Simulation summary

| Formula | System | Method | Remark | Result |
|---|---|---|---|---|
| a-InGaZnO$_4$ (low density, 4.75 g/cc) | O atom (bonded to 1 In and 2 Zn; 3.97 Å from the defect) at interstitial H (charge -1; as a hydroxyl; nearest metals Zn at 2.6 Å, In at 2.8 Å, In at 2.8 Å, Zn at 2.9 Å and Zn at 3.1 Å) | LAK on r2SCAN geometries | such values missed their lab check; a learned potential made the glass; it may ionize in a larger cell; metals trap two of the electrons, and in HSE06 such forms are almost never as stable as charge +1 | ¹⁷O quadrupolar coupling constant C_Q 5.85 MHz |
| dried a-SiO$_2$ slab with a free OH coverage of 1.4 nm⁻² and strained Si exposed at the surface | N atom (in C6H18MoN3; bonded to 2 C and Mo; one of 3 alike) of reacted Mo(NMe2)4 (split into C6H18MoN3 (on O) and C2H6N (on Si)), adsorption density 0.69 nm⁻² | PBEsol ΔSCF on r2SCAN+rVV10 geometries | not checked against measurements; one small patch, and a learned potential made the glass; the surface is metastable, as it has a lower form; other products may be lower | core-level N 1s binding-energy shift (relative to N bonded to 2 C and Mo in gaseous Mo(NMe2)4) 0.25 eV |
| clean Ru(0001) surface | reaction HfI4 → HfI3* + I* at a full inhibitor layer of ethanol (bound by EtOH → C2H5O* + ½ H2; 5.7 per nm²), 1.57 nm² slab cell, gas phase at 10 Pa | transition-state theory on r2SCAN+rVV10 | not checked against measurements; from a constrained structure, not a true saddle; includes a rearrangement of the surface; other bonds change too; the inhibitors move aside, over an unknown barrier; the top may be a constrained point on the way into the layer; with estimated vibrations | Arrhenius activation energy at 250 °C, relative to the adsorbed state 1.08 eV; log10 of the pre-exponential factor for the reaction from the adsorbed state in s⁻¹ at 250 °C 13.4; log10 of the surface reaction rate constant relative to the adsorbed state, k in s⁻¹, T = 250 °C 2.9; log10 of the reactive sticking probability at 250 °C -10.4 |